DFT results

Q: What does HSEsol give for MgCdZn2Te4 [No. 121]?
A: The volume is 30.6 A^3/atom.

Task: estimate the BSE on r²SCAN result for sulphuryl fluoride (SO2F2) [No. 92].
Answer: F K-edge linear dichroism 2.28 Mb and E_CBM − E_peak for the first F K-edge XANES peak (BSE) 5.7 eV